## Hf2SnGeO8 [Immm], -1.6% biaxial strain in the (001) plane
HSE06 results
calculated bandgap energy: 3.75 eV

## monoclinic Ag2In2SeTe3 [Pm], Pm order with 50% unlike pairs
PET-MAD-S 1.6 (machine-learned potential) results
ΔH_f: -0.35 eV per atom